Simulation summary

r2SCAN+U predicts that CrVO$_3$ in R-3 (along: 0 0 1) has an ideal tensile strength in the [001] direction of 49.0 GPa and a critical tensile strain ε$_c$ at peak stress of 18 %.